Calculations on GeSi7 (Amm2) (+1% biaxial strain in the (100) plane) with PET-MAD-S 1.6 (machine-learned potential) yield an energy relative to the unstrained structure of 2.361 meV/atom and an average in-plane stress (tensile positive) of 1.815 GPa.
With PBEsol, we obtain for In5P3As2 (R3m) (+1.5% uniaxial strain along [0001]) an energy relative to the unstrained structure of 1.778 meV/atom and a uniaxial normal stress (compression negative) of 1.468 GPa.
Calculations on Al2Co2Cu3 (R3m) (+1% biaxial strain in the (0001) plane, other dimensions held) with PET-OMat-S (machine-learned potential) yield an energy relative to the unstrained structure of 2.229 meV/atom and an average in-plane stress (tensile positive) of 2.828 GPa.
Calculations on α-NaS (P-62m) (-2% uniaxial strain along [1-100]) with PET-MAD-S 1.6 (machine-learned potential) yield an energy relative to the unstrained structure of 1.116 meV/atom and a uniaxial normal stress (compression negative) of -0.830 GPa.
Calculations on FePdPt2 (Pmmm) (+2.25% shear strain between [010] and [100]) with MACE-MPA-0 (machine-learned potential) yield an energy relative to the unstrained structure of 2.693 meV/atom and a shear stress of 2.573 GPa.
Calculations on perovskite GeMgO3 (+3% uniaxial strain along [001], other dimensions held) with PBEsol yield an energy relative to the unstrained structure of 8.101 meV/atom and a uniaxial normal stress (compression negative) of 9.600 GPa.
With PET-MAD-S 1.6 (machine-learned potential), we obtain for Ca3PbF8 (Cmmm) (+3% biaxial strain in the (001) plane) an energy relative to the unstrained structure of 9.507 meV/atom and an average in-plane stress (tensile positive) of 3.401 GPa.
Calculations on BaCu3Ga4 (P4/mmm) (+1.5% biaxial strain in the (001) plane, other dimensions held) with PET-OMat-S (machine-learned potential) yield an energy relative to the unstrained structure of 3.142 meV/atom and an average in-plane stress (tensile positive) of 1.674 GPa.
With MACE-MPA-0 (machine-learned potential), we obtain for In3As2Sb (Imm2) (-2% uniaxial strain along [100]) an energy relative to the unstrained structure of 2.073 meV/atom and a uniaxial normal stress (compression negative) of -1.049 GPa.
With PBE, we obtain for TaNbAsP (Pmm2) (+1.5% biaxial strain in the (001) plane, other dimensions held) an energy relative to the unstrained structure of 10.06 meV/atom and an average in-plane stress (tensile positive) of 6.418 GPa.
Calculations on MgZnNF (P-6m2) (-3% biaxial strain in the (0001) plane, other dimensions held) with PBEsol yield an energy relative to the unstrained structure of 23.55 meV/atom and an average in-plane stress (tensile positive) of -11.10 GPa.
With SevenNet-l3i5 (machine-learned potential), we obtain for Co2Fe (R3m) (-3% biaxial strain in the (10-10) plane) (remark: doubtful) an energy relative to the unstrained structure of -73.18 meV/atom and an average in-plane stress (tensile positive) of -6.379 GPa.
Calculations on Cu2P2Zr (P-3m1) (+2.4% uniaxial strain along [0001], other dimensions held) with PET-OMAD-S (machine-learned potential) yield an energy relative to the unstrained structure of 5.357 meV/atom and a uniaxial normal stress (compression negative) of 4.698 GPa.
With CHGNet 0.3.0 (machine-learned potential), we obtain for Al4PAs3 (Pmm2) (+3% biaxial strain in the (001) plane, other dimensions held) an energy relative to the unstrained structure of 14.88 meV/atom and an average in-plane stress (tensile positive) of 3.335 GPa.
Calculations on SrPbTi2O6 (P4/mmm) (-1% biaxial strain in the (001) plane) with MACE-MPA-0 (machine-learned potential) yield an energy relative to the unstrained structure of 2.605 meV/atom and an average in-plane stress (tensile positive) of -3.435 GPa.
Calculations on BaO6Ru2Sr (Imm2) (-1.5% uniaxial strain along [010]) with SevenNet-0 (machine-learned potential) yield an energy relative to the unstrained structure of 1.175 meV/atom and a uniaxial normal stress (compression negative) of -1.913 GPa.
With GFN1-xTB (tight binding), we obtain for a sheet of WS2 (+1% uniaxial strain along a shortest lattice vector, other dimensions held) an energy relative to the unstrained structure of 1.052 meV/atom and a 2D uniaxial stress σ (positive in tension) of 1.119 N/m.
With PET-MAD-S 1.6+D3(BJ) (machine-learned potential), we obtain for Ga3In2N6Y (P3m1) (-0.75% biaxial strain in the (0001) plane) an energy relative to the unstrained structure of 1.342 meV/atom and an average in-plane stress (tensile positive) of -2.112 GPa.
With PET-OMat-S (machine-learned potential), we obtain for Bi2Ni3Sn2 (C2/m) (-3% biaxial strain in the (010) plane) an energy relative to the unstrained structure of 12.59 meV/atom and an average in-plane stress (tensile positive) of -3.654 GPa.
Calculations on BrCl4Na5 (R-3m) (-1.2% biaxial strain in the (11-20) plane) with PBEsol yield an energy relative to the unstrained structure of 1.014 meV/atom and an average in-plane stress (tensile positive) of -0.594 GPa.
Calculations on SnGeSi2O8 (P1) (+1.6% uniaxial strain along [001]) with PET-OMat-S (machine-learned potential) yield an energy relative to the unstrained structure of 1.298 meV/atom and a uniaxial normal stress (compression negative) of 1.520 GPa.
With PET-OMat-S (machine-learned potential), we obtain for InMo4Se8 (F-43m) (-1.5% uniaxial strain along [110]) an energy relative to the unstrained structure of 1.551 meV/atom and a uniaxial normal stress (compression negative) of -1.467 GPa.
Calculations on cubic LaAlO3 (Pm-3m) (+1.6% uniaxial strain along [111]) with PET-OMat-S (machine-learned potential) yield an energy relative to the unstrained structure of 3.046 meV/atom and a uniaxial normal stress (compression negative) of 5.469 GPa.
Calculations on HgMgS2 (P-4m2) (-3.6% biaxial strain in the (001) plane, other dimensions held) with PET-MAD-S 1.6 (machine-learned potential) yield an energy relative to the unstrained structure of 26.04 meV/atom and an average in-plane stress (tensile positive) of -5.139 GPa.